Simulation summary

formula, space group, case, method, calculated band gap [eV]
Ca₂Cu₄SeS₃, "Cm, monoclinic", -, mBJ, 1.99
Cd₂SePo, "I-42d, tetragonal", -, rVV10, 0.00
Nb₂Cu, "P4/nmm, tetragonal", in the Nb₂Au lattice, r²SCAN, 0.00
ZrWSn2Se4S4, P-1, -, BEEF-vdW, 0.00
Ga2S2Te, Cc, -1.5% uniaxial strain along [100], LDA, 1.54
Ag3Te2, P-3m1, -, HSE06, 0.00
CuAgCdSnS₂Te₂, "C2, monoclinic", -, rev-vdW-DF2, 0.00
BaCoIrO₆, "P312, trigonal", -, mBEEF, 0.15